{"compound": "process InH(OH)(g) + e⁻ → In(OH)(g) + H⁺(g) + 2e⁻", "method": "r²SCAN-D4//ωB97X-D3(BJ)", "remark": "not checked against measurements", "thermochemical threshold energy at 0 K [eV]": 14.63}